Simulation summary

Formula	System	Method	Remark	Result
clean Ru(0001)	surface Ru atom (bonded to 9 Ru, and to Cl and Ti of the adsorbate; 0.1 Å above the adsorbate-free surface's top heavy atom) beside the adsorbed product of the step TiCl2* → TiCl* + Cl* (earlier: TiCl4 dissociates at its bond to Cl, then the fragment gives Cl to the face), adsorbate coverage of 0.99 per nm²	PBEsol ΔSCF on r²SCAN+rVV10 geometries	its lab check passed, but had no case like this; the product may have lower forms	core-level Ru 3d5/2 binding energy (from the Fermi level, calibrated to one measured line) 279.77 eV; core-level Ru 3d5/2 binding-energy shift (relative to the substrate's own line) -0.23 eV
surface-fluorinated bixbyite Y2O3(111) (3.1 F_br/nm²)	surface Y atom (bonded to 5 O and F; 1.2 Å below the surface's top heavy atom; one of 7 alike)	PBEsol ΔSCF on r²SCAN+rVV10 geometries	its lab check passed, but had no case like this; its calibration, in a metal, may not carry over; less sure for a transition metal in a compound	core-level Y 3d5/2 binding energy (from the vacuum level, calibrated to one measured line) 161.28 eV
InGaZnO4 (R3m) with Ta on 25% of the Zn sites (3.1×10²¹ cm⁻³)	crystal with Ga and Zn in separate layers, periodic array of neutral dopants, at the undoped r2SCAN lattice, site symmetry m, no spin-orbit coupling	LAK on r²SCAN geometries	the same calculation in HSE06 missed its lab check; another form is close in energy, and other methods may prefer it	optical effective mass along c (undoped host with as many electrons in rigid bands) 1.04 m_e; optical effective mass perpendicular to c (undoped host with as many electrons in rigid bands) 0.694 m_e
one Ti adatom on the Se-terminated face of free-standing Janus MoSSe monolayer (2H phase)	-	DFT-HSE06	such values missed their lab check	transition level above valence band (+2/+1) 0.17 eV; transition level below conduction band (+2/+1) 1.93 eV; transition level relative to the vacuum level (+2/+1) -5.89 eV